1. cubic perovskite barium metaplumbate: DFT (PBE) (remark: doubtful) density of states within about 0.2 eV of the Fermi level 0.171 states/eV per atom